| Formula | Space group | Theory | Remark | Magnetic moment [Bohr magnetons per atom] |
|---|---|---|---|---|
| Ti₄Co₂Au₂Zn | I4/mmm, tetragonal | DFT-r2SCAN | - | 0.00 |
| Na2DyTcO6 | P21/c | DFT-r2SCAN | 4f moments left out | 0.00 |
| Bi₂Te₂S | P3̄c1, trigonal | rev-vdW-DF2 | - | 0.00 |
| inverse spinel Cd₂SnO₄ | P4₁22, tetragonal | DFT-r2SCAN | - | 0.00 |
| Mg₃CdS₄ | Cmmm, orthorhombic | r2SCAN+rVV10 | - | 0.00 |
| CsZr₂N₃ | I4/mmm, tetragonal | DFT-r2SCAN | - | 0.00 |
| Co₃Mn₄O₁₄ | C2, monoclinic | r2SCAN+U+rVV10 | - | 0.00 |
| Na2Ta3B8 | R-3m | DFT-r2SCAN | - | 0.00 |
| RbCu₃Ni₄(P₂O₆F)(P₂O₇)₃ | P1, triclinic | r2SCAN+U | the magnetic order is undecided | 0.02 |
| Gd12Ga4O23 | Pm | DFT-r2SCAN | the magnetic order is undecided | 0.00 |
| Y4O3(O2)3 | P2/m | r2SCAN+rVV10 | - | 0.00 |
| Zn2InNbN4 | Pmn21 | r2SCAN+rVV10 | - | 0.00 |
| Mo3AlB8 | P6/mmm | DFT-r2SCAN | - | 0.00 |
| RuSbAs | Pmn21 | r2SCAN+rVV10 | - | 0.00 |
| BaMn(BO₃)₂ | R3̄, rhombohedral | r2SCAN+rVV10 | - | 0.00 |
| LaBO3 | Pnma | r2SCAN+rVV10 | - | 0.00 |
| MgCO₃ | Pnma, orthorhombic | r2SCAN+rVV10 | - | 0.00 |
| Ca2AgTaO6 | P21/m | DFT-r2SCAN | - | 0.00 |
| SrPb₆Cu₂S₈ | C222, orthorhombic | DFT-r2SCAN | - | 0.00 |
| In₄TeSe₃ | R3m, rhombohedral | r2SCAN+rVV10 | - | 0.00 |
| RbCuHfS₃ | Cmcm, orthorhombic | DFT-r2SCAN | - | 0.00 |
| CuTcO₄ | P3̄, trigonal | r2SCAN+U+rVV10 | - | 0.00 |
| Sm₂Zr₂O₅SeS | C2/m, monoclinic | DFT-r2SCAN | 4f moments left out | 0.00 |
| LuTe3 | P21 | r2SCAN+rVV10 | - | 0.00 |